{"formula": "ordered W0.5Mo0.5(100) slab", "sg": "Cmmm", "case": "9.5 Å thick layer", "xc": "DFT-PBE", "surface energy σ [J/m^2]": 3.63}
{"formula": "TiCoNiSi6(100) slab", "sg": "I4mm", "case": "7.2 Å thick layer", "xc": "DFT-r2SCAN", "remark": "doubtful: it includes the strain energy of another functional's geometry", "surface energy σ [J/m^2]": 1.54}
{"formula": "α-quartz SiO2(0001) slab", "sg": "P3221", "case": "5.4 Å thick layer", "xc": "DFT-r2SCAN", "surface energy σ [J/m^2]": 2.56, "measured": "SiO2 (quartz, P3121): mean surface energy = 0.78 J/m² (powder)"}
{"formula": "ZrNbC2(11-20) slab", "sg": "R-3m", "case": "4.9 Å thick layer", "xc": "SevenNet-l3i5 (machine-learned potential)", "surface energy σ [J/m^2]": 2.94}
{"formula": "VN(10-10) slab", "sg": "P63/mmc", "case": "4.8 Å thick layer", "xc": "RPBE", "surface energy σ [J/m^2]": 1.98}
{"formula": "galena (PbS)", "sg": "Fm-3m", "case": "(110) surface plane, 10.4 Å thick layer", "xc": "DFT (LDA)", "surface energy σ [J/m^2]": 0.65}
{"formula": "A-type Y2O3(0001) slab", "sg": "P-3m1", "case": "17.7 Å thick layer", "xc": "DFT (LDA)", "surface energy σ [J/m^2]": 1.12, "measured": "Y2O3 (cubic, Ia-3): mean surface energy = 1.66 J/m² (surface enthalpy)"}
{"formula": "TaNbC2", "sg": "P-6m2", "case": "(11-20) surface, 5.6 Å film", "xc": "SevenNet-0 (machine-learned potential)", "surface energy σ [J/m^2]": 2.02}
{"formula": "Ga2CO", "sg": "P3m1", "case": "(11-20) surface, 5.0 Å film", "xc": "DFT-r2SCAN", "remark": "doubtful: it includes the strain energy of another functional's geometry", "surface energy σ [J/m^2]": 1.35}
{"formula": "wurtzite AlAs", "sg": "P63mc", "case": "(10-10) surface, 6.9 Å film", "xc": "DFT (LDA)", "surface energy σ [J/m^2]": 0.78}
{"formula": "In2O3(100) slab", "sg": "C2/m", "case": "17.4 Å thick layer", "xc": "DFT-PBEsol", "surface energy σ [J/m^2]": 0.88}
{"formula": "PtCu6(100) slab", "sg": "C2/m", "case": "4.3 Å thick layer", "xc": "DFT-PBEsol", "remark": "doubtful: it includes the strain energy of another functional's geometry", "surface energy σ [J/m^2]": 1.71}
{"formula": "Ta3Ga2(100) slab", "sg": "P4/mbm", "case": "6.9 Å thick layer", "xc": "PET-OMAD-S (machine-learned potential)", "surface energy σ [J/m^2]": 2.78}
{"formula": "Pb5SSe2Te2(010) slab", "sg": "R3m", "case": "6.6 Å thick layer", "xc": "PET-OMAD-S (machine-learned potential)", "surface energy σ [J/m^2]": 0.51}
{"formula": "beta-InGaO3(001) slab", "case": "11.8 Å thick layer", "xc": "SevenNet-l3i5 (machine-learned potential)", "surface energy σ [J/m^2]": 1.23}
{"formula": "W3GeSi5(100) slab", "sg": "Fmm2", "case": "9.1 Å thick layer", "xc": "DFT-PBE", "remark": "doubtful: it includes the strain energy of another functional's geometry", "surface energy σ [J/m^2]": 2.15}
{"formula": "ScInO3(0001) slab", "sg": "R-3", "case": "19.4 Å thick layer", "xc": "SevenNet-l3i5+D3(BJ) (machine-learned potential)", "surface energy σ [J/m^2]": 1.34}
{"formula": "Mn3Ir(0001) slab", "sg": "P63/mmc", "case": "4.0 Å thick layer", "xc": "PET-OMat-S (machine-learned potential)", "surface energy σ [J/m^2]": 2.37}
{"formula": "CaCd2As2(11-20) slab", "sg": "P-3m1", "case": "8.9 Å thick layer", "xc": "PET-OMAD-S+D3(BJ) (machine-learned potential)", "surface energy σ [J/m^2]": 1.09}
{"formula": "ordered Sc0.6Al0.4N(100) slab", "sg": "C2/m", "case": "13.2 Å thick layer", "xc": "DFT-PBEsol", "surface energy σ [J/m^2]": 3.08}
{"formula": "Rh2S3(0001) slab", "sg": "R-3c", "case": "10.6 Å thick layer", "xc": "DFT-PBEsol", "remark": "doubtful: it includes the strain energy of another functional's geometry", "surface energy σ [J/m^2]": 1.22}
{"formula": "CdMnTe2(11-20) slab", "sg": "P3m1", "case": "9.0 Å thick layer", "xc": "DFT-PBE", "remark": "not the ground state; doubtful: it includes the strain energy of another functional's geometry", "surface energy σ [J/m^2]": 0.25}
{"formula": "rutile VO2(001) slab", "sg": "P42/mnm", "case": "4.3 Å thick layer", "xc": "DFT-PBE", "surface energy σ [J/m^2]": 1.41}
{"formula": "ScCu3In2O6", "sg": "C2/m", "case": "(010) surface, 4.9 Å film", "xc": "SevenNet-0 (machine-learned potential)", "surface energy σ [J/m^2]": 0.78}